PBEsol predicts that Mn_Cu in L12 Cu3Pt (1/24 substitution) has an electronic density of states near the Fermi level (within about 0.4 eV) of 0.378 states/eV per atom, a spin polarization near EF of 0.79 %, a net μ_spin per cell of 4.369 Bohr magnetons and a highest spin magnetic moment among all atomic sites of 3.630 Bohr magnetons.
PW91 gives Y2Re4SiGeC2 in Amm2 an electronic density of states near the Fermi level (within about 0.4 eV) of 0.537 states/eV per atom.